RPBE gives a regular As-As bond near the Al₂O₃/As-terminated In₀.₅Ga₀.₅As(001) interface (1.2 Å into the In0.5Ga0.5As from interface 1, the upper As-terminated (001) face of In0.5Ga0.5As against Al2O3, total charge 0, reaction: among the atoms of As-As + NH3, a step that breaks As-Al, O-Al and N-H and forms As-H) (remark: one path at one site in one model; the reactants have a lower arrangement; not checked against measurements) an energy of the initial state relative to the neutral site alone and NH3 in the gas of 0.68 eV.